| crystal | symmetry | functional | formation energy [eV/atom] |
|---|---|---|---|
| molybdenum iridium boride Mo2IrB2 | P4/mbm | DFT-r2SCAN | -0.4 |
| ScPt5P | P4/mmm | DFT-r2SCAN | -0.9 |